First-principles data

Crystal, Space group, System, Theory, Remark, Conduction band minimum below the vacuum level [eV], measured
TiSn4Se10, -, sheet, r2SCAN, -, 5.7, -
AuPS2, Pm, "sheet, 2 layers thick", rev-vdW-DF2, doubtful, 4.3, -
CaCuAs(11-20), P-6m2, thickness t = 4.1 Å, r2SCAN, -, 3.0, -
SiSn, P4322, "(001) surface, 8.9 Å film, hydrogen-capped", r2SCAN, -, 3.6, -
PdSnSe4, P2/m, "sheet, 3 layers thick", HSE06+D3(BJ), -, 5.1, -
SrTiN2, P4/nmm, "(100) surface, 17.3 Å film", PBEsol, -, 2.5, -
copper aluminum ditelluride (CuAlTe2), Pm, "sheet, 3 layers thick", HISS, -, 3.2, -
Cs2Sb2Al2O7, P-3m1, "(10-11) surface, 8.7 Å film", rSCAN, -, 2.3, -
ordered PbS0.2Te0.8(0 1 0), C2/m, thickness t = 6.7 Å, r2SCAN+rVV10, -, 4.3, -
TaVO5, P4/n, "(100) surface, 3.4 Å film", PBEsol, doubtful: the cell's symmetry or starting geometry may have kept it from a lower structure, 6.0, -
TlO4Br(0 0 1), Pnma, thickness t = 11.4 Å, sX-LDA, -, 3.8, -
PbGe2Br6, C2/m, "sheet, 3 layers thick", HSE06, -, 4.0, -
Cd2Zn3S2Se3(1 0 0), Imm2, thickness t = 6.0 Å, r2SCAN, -, 3.8, -
CaTl2I4(1 0 0), C2/m, thickness t = 6.5 Å, TM, -, 3.1, -
ordered Cd0.75Hg0.25Se(0 1 0), Pmc21, thickness t = 14.9 Å, HSE06, -, 4.6, -
SrMgSe2(11-20), R-3m, thickness t = 10.3 Å, LDA, -, 3.1, -
Gd2S3-type Y2O3, Pnma, "(001) surface, 19.2 Å film", r2SCAN, -, 1.3, Y2O3 (Ia-3): electron affinity 1.84 eV
lithium azide (LiN3), -, "(0 1 0)-oriented surface, thickness t = 11.5 Å", r2SCAN+rVV10, -, 1.8, -
Rb2AuCuTe2, -, "(100) film, ~8 Å thick, indexed on the ordered crystal's axes", PBEsol, -, 2.2, -
Mg2CdN2(1 1 0), I4/mmm, thickness t = 4.4 Å, HSE06, -, 3.2, -
ordered MoSe0.5Te1.5, Cm, "sheet, 3 layers thick", HSE06, doubtful, 4.4, -
Rb2ReI6, Fm-3m, "(111) surface, 6.5 Å film", PBEsol, not the ground state, 4.5, -
ordered InP0.5As0.5(1 0 0), Pmn21, thickness t = 8.5 Å, HSE06, -, 3.8, -
SnTe, Pnma, "sheet, 1 layer", r2SCAN+rVV10, -, 3.3, "SnTe (cubic, Fm-3m): electron affinity 4.5 eV (298 K)"